[DFT-HSE06] MgZn3Se4 [P-43m], Ag incorporated on the Zn sublattice, atomically ordered alloy: emission width at 300 K (electron capture at charge 0) = 0.28 eV
[DFT-HSE06] InAlP2 [P-4m2], Pb incorporated on the In sublattice (remark: this method missed its lab check on levels): emission width at 300 K (hole capture at charge 0) = 0.31 eV